First-principles data

- ordered Sc₀.₅Ga₀.₅N (P4/mmm): vdW-DF-cx volume 11 Å³/atom
- GeC, sheet, two layers, parallel, C over a hollow: rev-vdW-DF2 (remark: doubtful) electron affinity 3.5 eV
- BaSrZr₂O₆ (P4/mmm): PBE mean electron effective mass 0.47 m_e
- tungsten disulfide, freestanding sheet, bilayer, 180° twist, S above a hollow site: PBE+D3(BJ) lattice constant a 3.158 Å, mean distance to the nearest neighbour 2.409 Å, height between the outermost atoms 9.297 Å, spacing of the two layers' centres 6.145 Å
- Bi₂Te₂Se, freestanding sheet, two monolayers stacked with a 180° twist, tellurium above tellurium: HSE06 calculated smallest direct gap 1.275 eV
- LiCuSb (P6₃mc): PBE+D3(BJ) volume 17 Å³/atom
- ordered Zr₀.₅Ti₀.₅N (C2/m): MACE-MPA-0 (machine-learned potential) formation energy -1.7 eV/atom
- HfSSe, freestanding sheet, two monolayers stacked with a 180° twist, sulfur above sulfur: PBE calculated band gap 0.6 eV
- HfTiGe₂Si₂ (P2), 2:2 superlattice: WC density of states within about 0.4 eV of the Fermi level 0.345 states/eV per atom
- BaSrZrSnO₆ (P4/mmm), 2:2 superlattice: PBEsol hole mass (harmonic mean over directions) 1.348 m_e
- BaSrHfZrO6 (P4/mmm), 2 + 2 superlattice: PBEsol density 6.879 g/cm³, mean distance to the nearest neighbour 2.236 Å, lattice constant a 4.146 Å, lattice constant c 16.59 Å, mean distance from Hf to its 6 nearest neighbours 2.072 Å, mean distance from Zr to its 6 nearest neighbours 2.074 Å
- ordered GaSe₀.₅S₀.₅, freestanding sheet, bilayer, parallel stacking, S over Ga: PBEsol+D3 (remark: doubtful) electron affinity 3.6 eV
- CsCl-type CsI (Pm-3m): AM05 hole mass (harmonic mean over directions) 1.003 m_e
- LaPt2GeSi (P4/nmm): MACE-MPA-0 (machine-learned potential) formation energy -1.1 eV/atom
- PtNiSi₂ (Pmn2₁): PET-OMat-S (machine-learned potential) formation energy -0.6 eV/atom
- ordered Ba₀.₅Sr₀.₅Cl₂ (P4/mmm), 1:1 superlattice: r²SCAN volume 31 Å³/atom
- YBiSc2O6 (P-3m1), 1 + 1 superlattice: MACE-MPA-0 (machine-learned potential) formation energy -3.1 eV/atom
- Ba₂AsPBr₂ (P1), 3:3 superlattice: LDA (remark: doubtful: it includes the strain energy of another functional's geometry) formation energy -1.1 eV/atom
- Tl2O, sheet, two layers, turned 180°, Tl over Tl: SCAN electron affinity 4.1 eV
- LaScLu₂O₆ (P3m1), 2:2 superlattice: PBE volume 13 Å³/atom
- PtPdSi₂ (Pmc2₁): PET-OMAD-S (machine-learned potential) volume 15 Å³/atom
- molybdenum sulfide selenide (Pm), 1:1 superlattice: PBE+D3(BJ) volume 18 Å³/atom
- BaCaZrNbO₆ (Cm), 1:1 superlattice: MACE-MPA-0 (machine-learned potential) formation energy -3.1 eV/atom
- NiV₂ (Fm-3m): PBEsol density 6.372 g/cm³, mean distance to the nearest neighbour 2.386 Å, lattice constant a 5.511 Å, mean distance from V to its 4 nearest neighbours 2.386 Å